The vacancy–scandium complex (Va<sub>Ga</sub>–Sc<sub>Ga</sub>) in hexagonal GaN (charge -1, spin 1, about Cs symmetry, nucleus: Ga with 4 N at 1.88 to 1.97 Å, 3.85 Å from the atom with the most spin) was studied in r2SCAN on HSE06 geometries (remark: the isotropic part lacks core polarization; in a test radical the isotropic part was over 25% off the all-electron value), where its isotropic ⁶⁹Ga hyperfine coupling a equals -8.11 MHz and its axial ⁶⁹Ga hyperfine coupling b (A∥ = a + 2b) equals 0.20 MHz.